Simulation summary

Sc$_3$PdSi$_2$ [Pnma, #62] by r2SCAN -> electric field gradient V$_{zz}$ at Pd 17.2 ×10²¹ V/m², EFG asymmetry (Pd) 0.22, magnitude of the Pd quadrupole coupling constant 274 MHz, Pd NQR frequency ν$_{NQR}$ (highest line) 81.6 MHz
Rb$_3$Tm$_2$BiS$_6$ [C2/m, #12] by r2SCAN+rVV10 -> electric field gradient V$_{zz}$ at Bi -5.42 ×10²¹ V/m², EFG asymmetry (Bi) 0.05, magnitude of the Bi quadrupole coupling constant 55.3 MHz, Bi NQR frequency ν$_{NQR}$ (highest line) 9.22 MHz
Na$_2$SrMnI$_6$ [R3, #146] by r2SCAN+U+rVV10 -> theoretical E$_g$ 3.80 eV
VNi$_2$Pt$_2$ [C2/m, #12] by r2SCAN -> density of states at the Fermi level with spin-orbit coupling 1.05 per eV per atom, cohesive energy including spin-orbit coupling 5.14 eV atom⁻¹